At the PBE level, InAlSe3 in P63/mmc (remark: doubtful) shows a DOS near E_F (about ±0.2 eV) of 0.018 states/eV per atom.